DFT results

WZrB4 [Immm]; PET-OMat-S (machine-learned potential); lowest optical phonon at the zone centre (negative if imaginary) 157.3 cm⁻¹
WVNbTi [F-43m]; r²SCAN; lowest optical phonon at the zone centre (negative if imaginary) 163.6 cm⁻¹
KNaRb2H4 [Cmmm]; PET-OMAD-S (machine-learned potential); lowest optical phonon at the zone centre (negative if imaginary) -72.17 cm⁻¹
ZnNb2C [P6_3/mmc]; PET-OMat-S (machine-learned potential); lowest optical phonon at the zone centre (negative if imaginary) 58.72 cm⁻¹
Li5PS [P4/mmm], +0.8% uniaxial deformation along [001]; r2SCAN+D3(BJ)-ATM; lowest optical phonon at the zone centre (negative if imaginary) 173.5 cm⁻¹; mean electronic relative permittivity 5.192; long-wavelength refractive index (mean over directions) 2.279; birefringence (extraordinary less ordinary index) -0.011
ScCdSe2 [P4/mmm]; PET-OMat-S (machine-learned potential); lowest optical phonon at the zone centre (negative if imaginary) 33.62 cm⁻¹
Sr5BaSSe3Te2 [Cm], -0.8% uniaxial deformation along [100]; HSE; lowest optical phonon at the zone centre (negative if imaginary) 50.03 cm⁻¹
ordered Sc0.5Ga0.5N [P2/m], +1.2% isotropic strain within the (100) plane; GGA-PBEsol; lowest optical phonon at the zone centre (negative if imaginary) 58.62 cm⁻¹
In6CdZn2W3 [Fmmm]; GGA-PBEsol; lowest optical phonon at the zone centre (negative if imaginary) 50.97 cm⁻¹
Fe2Sr2OS2Cl2 [I4/mmm], -2% uniaxial deformation along [001]; MACE-MPA-0 (machine-learned potential); lowest optical phonon at the zone centre (negative if imaginary) -76.51 cm⁻¹
zinc silicon diphosphide [Pna2_1]; r²SCAN; lowest optical phonon at the zone centre (negative if imaginary) 88.22 cm⁻¹; mean electronic relative permittivity 9.420; long-wavelength refractive index (mean over directions) 3.069; vs experiment: ZnSiP2 (I-42d): electronic permittivity = 9.68 (along c, 300 K, infrared reflectivity), refractive index = 3.31 (at 600 nm, in the basal plane, 300 K)
MgCs2H4 [I4/mmm], +1.6% uniaxial deformation along [100]; r²SCAN; lowest optical phonon at the zone centre (negative if imaginary) 60.80 cm⁻¹